Computed values

| formula | case | theory | remark | result |
|---|---|---|---|---|
| bare Cu(111) | reaction [C5H7O2]* + Ru(PhEt)(Et-chd) → [C5H7O2]Ru(PhEt)* + Et-chd (Ru(PhEt)(Et-chd) = (1-ethyl-1,4-cyclohexadiene)(ethylbenzene)ruthenium) at a full inhibitor layer of acetylacetone (enol) (bound by Hacac → C5H7O2* + ½ H2; 2.7 per nm²), less one molecule per cell,, 1.48 nm² cell, gas at 10 Pa | transition-state theory on r²SCAN+rVV10 | not checked against measurements; from a constrained structure, not a true saddle; the constraint may raise the top; the true top may be higher; with estimated vibrations | log₁₀ of the net reaction rate per surface site (s⁻¹) at 150 °C, side reactions ignored -7.3; log₁₀ of the net reaction rate per surface site (s⁻¹) at 250 °C, side reactions ignored -5.8; log₁₀ of the net reaction rate per surface site (s⁻¹) at 350 °C, side reactions ignored -4.7 |
| bare Ru(0001) | reaction [C3H3N2]* + Ru(tmm)(CO)3 → [C3H3N2]Ru(tmm)(CO)2* + CO (Ru(tmm)(CO)3 = tricarbonyl(trimethylenemethane)ruthenium) at a full inhibitor layer of imidazole (bound by imidazole → C3H3N2* + ½ H2; 4.4 per nm²), 1.57 nm² cell | optB88-vdW//r²SCAN+rVV10 | not checked against measurements; the separated products may be too high | ΔE$_{rxn}$ (separated reactants → separated products) 0.13 eV |
| Si(100)-(2×1), with one H on each dimer atom, carrying the product of Si-H* + Ru(dmpd)2 → Si-Ru(dmpd)* + Hdmpd (with further changes of bonds) | reaction RuH(dmpd)* + H2 → RuH2* + Hdmpd, 1.18 nm² surface unit cell, gas-phase pressure of 10 Pa | transition-state theory on r²SCAN+rVV10 | not checked against measurements; a higher saddle may lie on the way; other bonds change too; the precursor's own reaction is doubtful | log10(k_−1/s⁻¹) for the reverse step at 250 °C 6.1 |
| bare W(110) | reaction Mo(CO)6 → Mo(CO)5* + CO* at a full inhibitor layer of trimethoxy(phenyl)silane (bound by SiPh(OMe)3 → SiC9H13O3* + ½ H2; 1.3 per nm²), less one molecule per cell,, 1.48 nm² cell, gas at 10 Pa | transition-state theory on optB88-vdW//r²SCAN+rVV10 | not checked against measurements; an upper limit; with estimated vibrations | log10 of the reaction probability per surface collision at 250 °C 0.0 |
| amorphous SiO2 with 4.1 OH per nm² | bis(ethylcyclopentadienyl)ruthenium adsorbed on a full inhibitor layer of (dimethylamino)dimethyl(3,3,3-trifluoropropyl)silane (bound by SiMe2(C2H4CF3)(NMe2) + H* → SiC5H10F3* + C2H7N; 2.1 per nm²), 1.45 nm² cell | r²SCAN+rVV10 | not checked against measurements; one patch of a glass that a learned potential made; the slab has a lower form | ΔE$_{ads}$ for the molecularly adsorbed state (negative = stable) -0.81 eV |
| clean (100)-oriented TiN surface | reaction RuCpEt(CO)2 → Ru(C5H5)Et(CO)* + CO* (RuCpEt(CO)2 = dicarbonyl(cyclopentadienyl)(ethyl)ruthenium) at a full inhibitor layer of bis(dimethylamino)dimethylsilane (bound by SiMe2(NMe2)2 → SiC4H12N* + C2H6N*; 1.1 per nm²), less one molecule per cell,, 1.78 nm² surface unit cell, gas-phase pressure of 10 Pa | transition-state theory on rev-vdW-DF2//r²SCAN+rVV10 | not checked against measurements; an unconfirmed saddle; other bonds change too; with estimated vibrations | log k (base 10, k in s⁻¹) for the surface reaction from the adsorbed state at 250 °C 8.3 |
| a-HfO$_2$ with an OH site density of 6.7 sites/nm² | reaction OH* + BuSH → SBu* + H2O (BuSH = butanethiol), slab cell with a surface area of 1.19 nm² | r²SCAN+rVV10 | not checked against measurements; one patch of a glass that a learned potential made | reaction energy from the separated reactants to the adsorbed products -1.05 eV; ΔE$_{rxn}$ (separated reactants → separated products) -0.07 eV; gaseous product desorption energy 0.98 eV |
| amorphous Al2O3 with 7.2 OH per nm² | reaction O-[C5H10F3Si]* + MoCl5 → O-MoCl4* + [C5H10F3Si]Cl at a full inhibitor layer of (dimethylamino)dimethyl(3,3,3-trifluoropropyl)silane (bound by SiMe2(C2H4CF3)(NMe2) + H* → SiC5H10F3* + C2H7N; 1.8 per nm²), 1.11 nm² cell | r²SCAN+rVV10 | an unconfirmed saddle; one patch of a glass that a learned potential made; other bonds change too; the slab has a lower form | Si–Cl distance between the reacting atoms in the transition state 4.77 Å; Mo–O distance between the reacting atoms in the transition state 3.43 Å; Si–O distance between the reacting atoms in the transition state 1.66 Å; Mo–Cl distance between the reacting atoms in the transition state 2.30 Å |